With DFT (r2SCAN), we obtain for an O atom (bonded to 1 In, 2 Ga and 1 Zn; 3.76 Å from the defect) at an O vacancy (charge 0; the missing O was bonded to 3 Ga; nearest metals Ga at 1.7 Å, Ga at 1.9 Å, Ga at 2.4 Å, Ga at 2.8 Å and Zn at 3.3 Å) in InGaZnO₄ (amorphous, quench rate = 3 K/ps) (remark: not checked against measurements; a learned potential made the glass; with the core hole its sign may differ) an initial-state ΔBE(O 1s) vs. the O mean in the defect-free film of 0.47 eV and an initial-state oxygen 1s core-electron binding energy minus that of the same atom without the defect of 0.07 eV.